Simulation summary

glassy GeSe, reaction Ge-Ge + H2S → Ge-SH + H-Ge of one molecule with one Ge-Ge bond, at one 2.6 Å bond picked as typical, with the attacked Ge bonded to 3 Se and 1 Ge, and the leaving Ge to 2 Se and 1 Ge at angles of 94° and 103° to the bond, with the molecule beside it, before it reacts
functional: r2SCAN+rVV10
remark: a learned potential made the glass; other bonds change too
distance from the attacked Ge to the leaving Ge: 2.60 Å
distance from the attacked Ge to the molecule's S: 3.22 Å
distance from the molecule's S to the transferred H: 1.40 Å
distance from the leaving Ge to the transferred H: 3.34 Å